Computed values

[BEEF-vdW on rev-vdW-DF2 geometries] clean cobalt (0001) surface, ordered monolayer of the phosphonic acid C2H7O3P (R-PO(OH)2 → RPO3H* + ½ H2, R = ethyl), 4.76 molecules/nm², 1 per cell (remark: not checked against measurements; uncertain by about 0.2 μB): spin moment change Δms of the FM slab on coating = 0.0 μB per molecule